- Al3 Ca3 Nb1 O14 Si2 [P321, #150]: r²SCAN average linear TEC at T = 100 K 4.1 ×10⁻⁶ K⁻¹, average linear TEC at T = 200 K 6.6 ×10⁻⁶ K⁻¹, average linear TEC at T = 300 K 8.0 ×10⁻⁶ K⁻¹, average linear TEC at T = 400 K 8.8 ×10⁻⁶ K⁻¹, average linear TEC at T = 500 K 9.2 ×10⁻⁶ K⁻¹, average linear TEC at T = 700 K 9.7 ×10⁻⁶ K⁻¹
- YAB (YAl3(BO3)4) [R32]: r²SCAN average linear TEC at T = 1000 K 6.6 ×10⁻⁶ K⁻¹, average linear TEC at T = 1300 K 6.8 ×10⁻⁶ K⁻¹
- AlB2-type YB2: r²SCAN average linear TEC at T = 100 K 2.0 ×10⁻⁶ K⁻¹, average linear TEC at T = 200 K 4.9 ×10⁻⁶ K⁻¹, average linear TEC at T = 300 K 6.7 ×10⁻⁶ K⁻¹, average linear TEC at T = 400 K 7.7 ×10⁻⁶ K⁻¹, average linear TEC at T = 500 K 8.2 ×10⁻⁶ K⁻¹, average linear TEC at T = 700 K 8.8 ×10⁻⁶ K⁻¹ [experiment: linear thermal expansion coefficient 9.4 10⁻⁶/K (along a, 300 to 900 K)]
- WC-type RuB: r²SCAN average linear TEC at T = 100 K 1.6 ×10⁻⁶ K⁻¹, average linear TEC at T = 200 K 3.9 ×10⁻⁶ K⁻¹, average linear TEC at T = 300 K 5.3 ×10⁻⁶ K⁻¹, average linear TEC at T = 400 K 6.0 ×10⁻⁶ K⁻¹, average linear TEC at T = 500 K 6.4 ×10⁻⁶ K⁻¹, average linear TEC at T = 700 K 6.9 ×10⁻⁶ K⁻¹
- ordered Ga0.75Al0.25P [P-43m, #215]: r²SCAN average linear TEC at T = 1000 K 6.0 ×10⁻⁶ K⁻¹, average linear TEC at T = 1300 K 6.1 ×10⁻⁶ K⁻¹
- Ir3 Zr5 [P6_3/mcm, #193]: r²SCAN average linear TEC at T = 100 K 8.4 ×10⁻⁶ K⁻¹, average linear TEC at T = 200 K 10.2 ×10⁻⁶ K⁻¹, average linear TEC at T = 300 K 10.7 ×10⁻⁶ K⁻¹, average linear TEC at T = 400 K 10.9 ×10⁻⁶ K⁻¹, average linear TEC at T = 500 K 11.1 ×10⁻⁶ K⁻¹, average linear TEC at T = 700 K 11.3 ×10⁻⁶ K⁻¹
- loellingite FeAs2: r²SCAN average linear TEC at T = 1000 K 8.6 ×10⁻⁶ K⁻¹, average linear TEC at T = 1300 K 8.7 ×10⁻⁶ K⁻¹
- O4 Si1 Zn2 [R-3, #148]: r²SCAN average linear TEC at T = 100 K -1.6 ×10⁻⁶ K⁻¹, average linear TEC at T = 200 K -0.5 ×10⁻⁶ K⁻¹, average linear TEC at T = 300 K 0.6 ×10⁻⁶ K⁻¹, average linear TEC at T = 400 K 1.3 ×10⁻⁶ K⁻¹, average linear TEC at T = 500 K 1.7 ×10⁻⁶ K⁻¹, average linear TEC at T = 700 K 2.2 ×10⁻⁶ K⁻¹ [experiment: linear thermal expansion coefficient 3.2 10⁻⁶/K (willemite)]
- alpha-Ta2C [P-3m1, #164]: r²SCAN average linear TEC at T = 100 K 2.5 ×10⁻⁶ K⁻¹, average linear TEC at T = 200 K 3.7 ×10⁻⁶ K⁻¹, average linear TEC at T = 300 K 4.4 ×10⁻⁶ K⁻¹, average linear TEC at T = 400 K 4.7 ×10⁻⁶ K⁻¹, average linear TEC at T = 500 K 4.9 ×10⁻⁶ K⁻¹, average linear TEC at T = 700 K 5.2 ×10⁻⁶ K⁻¹ [experiment: linear thermal expansion coefficient 7.8 10⁻⁶/K]
- TiAl3 [I4/mmm]: r²SCAN average linear TEC at T = 100 K 4.3 ×10⁻⁶ K⁻¹, average linear TEC at T = 200 K 8.8 ×10⁻⁶ K⁻¹, average linear TEC at T = 300 K 10.3 ×10⁻⁶ K⁻¹, average linear TEC at T = 400 K 11.0 ×10⁻⁶ K⁻¹, average linear TEC at T = 500 K 11.3 ×10⁻⁶ K⁻¹, average linear TEC at T = 700 K 11.6 ×10⁻⁶ K⁻¹
- N6 Ta5 [P6_3/mcm, #193]: r²SCAN average linear TEC at T = 100 K 2.8 ×10⁻⁶ K⁻¹, average linear TEC at T = 200 K 4.5 ×10⁻⁶ K⁻¹, average linear TEC at T = 300 K 5.6 ×10⁻⁶ K⁻¹, average linear TEC at T = 400 K 6.3 ×10⁻⁶ K⁻¹, average linear TEC at T = 500 K 6.6 ×10⁻⁶ K⁻¹, average linear TEC at T = 700 K 7.0 ×10⁻⁶ K⁻¹
- Ti7SiN8 [Fm-3m]: r²SCAN average linear TEC at T = 100 K 2.9 ×10⁻⁶ K⁻¹, average linear TEC at T = 200 K 6.5 ×10⁻⁶ K⁻¹, average linear TEC at T = 300 K 8.4 ×10⁻⁶ K⁻¹, average linear TEC at T = 400 K 9.4 ×10⁻⁶ K⁻¹, average linear TEC at T = 500 K 10.0 ×10⁻⁶ K⁻¹, average linear TEC at T = 700 K 10.6 ×10⁻⁶ K⁻¹
- ordered Mg0.5Zn0.5SiP2 [I-4, #82]: r²SCAN average linear TEC at T = 100 K 0.9 ×10⁻⁶ K⁻¹, average linear TEC at T = 200 K 3.5 ×10⁻⁶ K⁻¹, average linear TEC at T = 300 K 4.8 ×10⁻⁶ K⁻¹, average linear TEC at T = 400 K 5.4 ×10⁻⁶ K⁻¹, average linear TEC at T = 500 K 5.8 ×10⁻⁶ K⁻¹, average linear TEC at T = 700 K 6.1 ×10⁻⁶ K⁻¹
- LSO (Lu2SiO5): r²SCAN average linear TEC at T = 1000 K 7.4 ×10⁻⁶ K⁻¹, average linear TEC at T = 1300 K 7.5 ×10⁻⁶ K⁻¹
- anosovite-type Ta3N5: r²SCAN average linear TEC at T = 1000 K 5.5 ×10⁻⁶ K⁻¹, average linear TEC at T = 1300 K 5.6 ×10⁻⁶ K⁻¹
- rock-salt HfN [Fm-3m, #225]: r²SCAN average linear TEC at T = 100 K 3.5 ×10⁻⁶ K⁻¹, average linear TEC at T = 200 K 5.6 ×10⁻⁶ K⁻¹, average linear TEC at T = 300 K 6.9 ×10⁻⁶ K⁻¹, average linear TEC at T = 400 K 7.5 ×10⁻⁶ K⁻¹, average linear TEC at T = 500 K 7.9 ×10⁻⁶ K⁻¹, average linear TEC at T = 700 K 8.2 ×10⁻⁶ K⁻¹ [experiment: linear thermal expansion coefficient 6.9 10⁻⁶/K (cubic B1, 273 to 1273 K)]